Computed values

* Sr₃Ba₃As₄P₂ (P6̄2m, no. 189): r2SCAN meta-GGA m_h* (harmonic average over directions) 0.683 m_0
* CdK₂GeS₄ (C2, no. 5): r²SCAN+D3(BJ) m_h* (harmonic average over directions) 1.023 m_0